We ran r2SCAN ΔSCF on an O atom (neighbours Ga at 1.82 Å (which has 4 O), In at 2.13 Å (5 O), In at 2.17 Å (6 O); 2.49 Å from the defect) at interstitial H (charge -1; as H on metal; nearest metals Ga at 1.7 Å, In at 1.9 Å, Zn at 2.2 Å, Ga at 3.0 Å and In at 3.4 Å) in a-In–Ga–Zn–O with cation ratio In:Ga:Zn = 3:1:2 (remark: not checked against measurements; a learned potential made the glass; the structure isn't a minimum in HSE06; usually not the lowest form at this charge; without the cell's charged background, about 0.2 eV higher per unit of positive charge) and found that its EB(O 1s) − ⟨EB(O 1s, defect-free film)⟩ is -0.53 eV. We ran HSE06 ΔSCF on r2SCAN geometries on an O atom (neighbours Ga at 1.88 Å (which has 4 O), In at 2.22 Å (6 O), In at 2.28 Å (5 O), In at 2.31 Å (6 O)) in amorphous InGaZnO4 quenched at 3 K/ps (quenched sample no. 2, free of defects) (remark: not checked against measurements; a learned potential made the glass) and found that its EB(O 1s) − ⟨EB(O 1s, defect-free film)⟩ is 0.05 eV. When an O atom (bonded to H and O, and to Al of the surface) of intact adsorbed H2O2 on bare AlN(10-10) (coverage 1.08 per nm²) is calculated with PBEsol ΔSCF on r2SCAN+rVV10 geometries (remark: not checked against measurements; at best metastable, as a reacted form is lower; less sure, as electrons probably drifted into a level that the hole pulls down), the O 1s BE shift (ref. O bound to H and O in H2O2 gas) is -1.23 eV. When an O atom (neighbours Ga at 1.79 Å (which has 4 O), Zn at 1.87 Å (5 O), In at 2.12 Å (4 O); 3.97 Å from the defect) at an O vacancy holding one H (charge -1; as H on metal; the missing O was bonded to 1 In and 3 Ga; nearest metals Ga at 1.8 Å, Ga at 2.2 Å, In at 2.2 Å, Ga at 2.4 Å and Ga at 3.0 Å) in a-In–Ga–Zn–O with cation ratio In:Ga:Zn = 1:3:2 is calculated with HSE06 ΔSCF on r2SCAN geometries (remark: not checked against measurements; a learned potential made the glass; metals trap two of the electrons, and in HSE06 such forms are almost never as stable as charge +1; includes a lasting rearrangement of the glass; without the cell's charged background, about 0.2 eV higher per unit of positive charge), the EB(O 1s) − ⟨EB(O 1s, defect-free film)⟩ is -0.76 eV. We ran PBEsol ΔSCF on r2SCAN geometries on the germanium-vacancy pair (Ge_Si–V_O) in alpha-quartz SiO2 (P3_221) (charge 0, atom: O with 1 Si at 1.61 Å and 1 Ge at 1.78 Å, 1.8 Å from the defect) (remark: such values missed their lab check) and found that its O 1s core-level shift relative to the perfect crystal is -0.79 eV. We ran PBEsol ΔSCF on r2SCAN geometries on the zirconium vacancy in ordered Hf0.5Zr0.5O2 (Pc) (polar orthorhombic phase, Hf and Zr in alternate (001) planes, charge -2, atom: O with 1 O at 1.49 Å, 1 Zr at 2.13 Å and 2 Hf at 2.22 to 2.80 Å, 2.1 Å from the defect) (remark: such values missed their lab check) and found that its ΔEB(O 1s) relative to the same site in the perfect lattice is 1.83 eV and its O 1s binding energy minus its site-averaged value in the defect-free lattice is 1.61 eV. We ran HSE06 ΔSCF on r2SCAN+rVV10 geometries on an O atom (bonded to C) of intact adsorbed CO on amorphous HfO2 surface at a coverage of 6.7 OH per nm² (areal coverage of 0.84 per square nanometer) (remark: not checked against measurements; one small patch, and a learned potential made the glass; less sure, as electrons probably drifted into a level that the hole pulls down) and found that its O 1s core-electron binding energy shift (ΔCEBE) relative to O bound to C in an isolated CO molecule is -2.27 eV. We ran PBEsol ΔSCF on r2SCAN+rVV10 geometries on an O atom (bonded to 3 Cu of the surface) of adsorbed atomic O on bare Cu(111) (coverage 1.14 per nm²) (remark: not checked against measurements) and found that its O 1s BE shift from O with 2 bonded H neighbors in H2O vapor (WF of the adsorbate-free surface added) is -5.94 eV. When an O atom (neighbours Ga at 1.88 Å (which has 4 O), Ga at 1.93 Å (4 O), In at 2.11 Å (6 O), In at 2.51 Å (6 O); 2.37 Å from the defect) at an O vacancy holding one H (charge -1; as H on metal; the missing O was bonded to 1 In and 2 Ga; nearest metals In at 1.6 Å, Ga at 1.7 Å, Ga at 2.0 Å, Zn at 3.4 Å and In at 3.8 Å) in amorphous In-Ga-Zn oxide (In:Ga:Zn = 1:2:1) is calculated with HSE06 ΔSCF on r2SCAN geometries (remark: not checked against measurements; a learned potential made the glass; metals trap two of the electrons, and in HSE06 such forms are almost never as stable as charge +1; without the cell's charged background, about 0.2 eV higher per unit of positive charge), the EB(O 1s) − ⟨EB(O 1s, defect-free film)⟩ is -0.48 eV. We ran HSE06 ΔSCF on r2SCAN geometries on an O atom (neighbours Ga at 1.91 Å (which has 4 O), In at 2.16 Å (5 O), In at 2.18 Å (6 O), In at 2.33 Å (6 O); 2.5 Å from the defect) at an O vacancy (charge 0; the missing O was bonded to 3 In and 1 Ga; nearest metals In at 2.1 Å, In at 2.1 Å, Ga at 2.2 Å, In at 2.4 Å and In at 2.6 Å) in amorphous In-Ga-Zn oxide (In:Ga:Zn = 3:1:1) (remark: not checked against measurements; a learned potential made the glass; it may ionize in a larger cell) and found that its EB(O 1s) − ⟨EB(O 1s, defect-free film)⟩ is 0.30 eV. When interstitial F next to interstitial O in diamond cubic Si (Fd-3m) (charge +1, atom: O with 2 Si at 1.61 to 1.66 Å, part of the defect) is calculated with r2SCAN ΔSCF (remark: such values missed their lab check; one k-point can split like atoms by about 0.3 eV), the O 1s core-level binding energy shift relative to interstitial O in charge state 0 is 0.85 eV, the initial-state contribution to the O 1s core-level shift relative to interstitial O in charge state 0 is 0.85 eV and the O 1s XPS shift due to final-state effects (referenced to interstitial oxygen in the 0 charge state) is 0.00 eV. When an O atom (bonded to 2 Si at 1.63 to 1.65 Å with an angle of 141°; 4.1 Å from the defect's centre; 0.8 Å into the amorphous SiO2 from the interface) at a Si dangling bond (backed by three Si, a centre of the Pb family) (charge +1; 1.3 Å into the Si from the interface) in a stack of SiO2 on Si(111) is calculated with r2SCAN ΔSCF on HSE06 geometries (remark: atoms' shifts narrowly missed their lab check; one small model of the interface; a final state kept from drawing electrons into an empty level), the ΔBE (O 1s, same atom, with defect minus without) is 0.32 eV.